Computed values

| Formula | System | Functional | Remark | Result |
|---|---|---|---|---|
| amorphous ternary oxide containing gallium and zinc in a mole ratio of 2 to 1 | O atom (bonded to 2 Ga and 1 Zn; 2.56 Å from the defect) at an O vacancy with one H 2.8 Å away (charge -1; as H on metal; the missing O was bonded to 2 Ga and 1 Zn; the metals nearest to the vacant site are Ga at 1.5 Å, Ga at 1.5 Å, Zn at 2.6 Å, Ga at 3.5 Å and Zn at 3.5 Å) | r2SCAN | not checked against measurements; a learned potential made the glass; metals trap two of the electrons; without the cell's charged background, about 0.2 eV higher per unit of positive charge; with the core hole its sign may differ | initial-state O 1s core-level binding energy shift relative to the O average in the defect-free film -0.14 eV; initial-state O 1s core-level binding energy shift relative to the same atom in the defect-free structure -0.58 eV |
| O vacancy next to 2 substitutional N on 2 neighboring O sites, near the interface of amorphous ZrO2 on amorphous Al2O3 | 0.1 Å into the amorphous Al2O3 from interface 1 | HSE06 | one site in one model; involves a charge at which two N have bonded as N2 or its anion | total spin magnetic moment (q = +5) 1 μ_B; Hirshfeld spin moment of the N atom carrying the most spin, charge state +5 0.35 μ_B |
| baddeleyite (ZrO2) | Pb replacing Zr, net spin 1 μB at charge -1 and 0 μB at charge -2 | HSE06 | one charge is never the lowest (negative U); the host also self-traps holes; such values missed their lab check | spectral width of the emission at T = 0 K (h⁺ capture, initial q = -2) 0.54 eV |
| the reaction Ir(C2H4)2(acac)* → Ir(C2H4)(acac)* + C2H4* on Ir(100) | acac: acetylacetonate | harmonic transition-state theory on rev-vdW-DF2 | this method missed its lab check on barriers; it probably has a faster way to split | log₁₀ of the forward rate constant kf (s⁻¹) at 200 °C 11.7; log₁₀ of the forward rate constant kf (s⁻¹) at 300 °C 12.0; log₁₀ of the forward rate constant kf (s⁻¹) at 400 °C 12.2; common logarithm of the rate constant of the back reaction in s⁻¹ per site, at 300 °C and unit coverages 0.5; base-10 logarithm of the reactive sticking coefficient at 300 °C 0.0 |
| pristine Rh(111) | ordered monolayer of the carboxylic acid C5H10O2 (R-COOH → RCOO* + ½ H2, R = butyl), 4.02 molecules per nm², 1 per cell | optB88-vdW on rev-vdW-DF2 geometries | not checked against measurements; noisy by about 0.05 eV | work function of the bare surface 5.46 eV |
| regular Al-O bond near the interface of Al2SiO5 on GaN(0001) | 1.1 Å into the amorphous Al2SiO5 from interface 2, the N face, (000-1), of GaN against Al2SiO5, total charge 0, reaction: Al-O + H2 → Al-H + H-O | r2SCAN | one path at one site in one model; the bonds that change differ from those named; the products have a lower arrangement; only H's modes are counted, with one too many at the saddle; not checked against measurements | zero-point energy contribution to the forward reaction barrier for hydrogen (¹H) 0.026 eV; ΔZPE of the forward barrier for D 0.019 eV; ZPE(transition state) − ZPE(final state) for hydrogen -0.012 eV; zero-point contribution to the barrier of the back reaction with deuterium -0.009 eV; ZPE correction to ΔE_rxn with ordinary hydrogen (protium) 0.039 eV; zero-point energy contribution to ΔE of reaction, with deuterium 0.027 eV |
| CO(ads) on (Al,Ir)-terminated IrAl(110) with Al(CH3)(ads) already present at 6.8 nm⁻² | 1.02 nm² cell | r2SCAN+rVV10//rev-vdW-DF2 | the same calculation in rev-vdW-DF2 missed its lab check on clean surfaces | chemisorption or physisorption energy (negative if bound) -0.64 eV; adsorption energy difference from the bare surface (positive if weaker) 1.78 eV |
| amorphous In-Ga-Zn oxide (In:Ga:Zn = 2:1:3) | O atom (neighbours Zn at 1.89 Å (which has 4 O), Zn at 1.91 Å (4 O), In at 2.19 Å (6 O), Zn at 2.45 Å (5 O); 3.4 Å from the defect) at an O vacancy holding one H (charge 0; as H on metal; the missing O was bonded to 1 In and 2 Zn; nearest metals Zn at 1.9 Å, In at 2.2 Å, Zn at 2.2 Å, In at 2.8 Å and Zn at 3.1 Å) | LAK on r2SCAN geometries | not checked against measurements; a learned potential made the glass; it may ionize in a larger cell; this form is never the stable one in HSE06 | ¹⁷O isotropic hyperfine coupling constant -30.3 MHz; principal value of A(¹⁷O) with the smallest magnitude -22.9 MHz; intermediate-magnitude principal value of the ¹⁷O hyperfine tensor -23.2 MHz; ¹⁷O HFC tensor principal value of greatest magnitude -44.7 MHz |
| amorphous ternary oxide containing gallium and zinc in a mole ratio of 5 to 1 | Zn atom (bonded to 4 O; 3.79 Å from the defect) at an O vacancy (charge +2; the missing O was bonded to 2 Ga and 1 Zn; nearest metals Ga at 1.6 Å, Ga at 2.4 Å, Zn at 2.8 Å, Ga at 3.4 Å and Ga at 3.6 Å) | r2SCAN | not checked against measurements; a learned potential made the glass; without the cell's charged background, about 0.2 eV higher per unit of positive charge; with the core hole its sign may differ | initial-state Zn 1s core-level binding energy shift relative to the Zn average in the defect-free film -0.18 eV; initial-state Zn 1s core-level binding energy shift relative to the same atom in the defect-free structure 0.29 eV |
| hexagonal GaN | pair made of Be replacing Ga and Mg replacing Ga, net spin 1 μB at charge +1 and 0 μB at charge 0 | r2SCAN | one charge is never the lowest (negative U); the spin is unsure; one charge would lose its carrier to a band | generalized coordinate change ΔQ, charge states +1/0 1.97 amu^½ Å; largest atomic displacement between the +1 and 0 charge states 0.19 angstrom |
| amorphous silicon nitride with excess silicon and 13 at.% incorporated H (SiN:H, simulated as Si52N56H16) | reaction Si-H + HBr → Si-Br + H2 of one molecule with one Si-H bond, at one 1.48 Å bond picked for a low transition state, with the attacked Si bonded to 1 H and 3 N, and the leaving H to 1 Si | PBE0-D3(BJ) on r2SCAN+rVV10 geometries | not checked against measurements; the glass is a bond-switching model | pre-reaction complex (PRC) formation energy from the free gas molecule and the empty glass host -0.51 eV |
| m-HfO2 | pair made of Sc replacing Hf and the O vacancy, charge 0, spin 1/2, on the O site with 3 Hf at a mean 2.08 Å, about C1 symmetry, nucleus: Sc with 6 O at 2.05 to 2.23 Å, part of the defect, 4.1 Å from the atom with the most spin | r2SCAN on HSE06 geometries | not checked against measurements | scandium-45 quadrupole coupling constant (QCC) -29.2 MHz |